Simulation summary

crystal; space group; theory; electronic permittivity by r2SCAN
Te₂S₇; C2, no. 5; r²SCAN; 8.31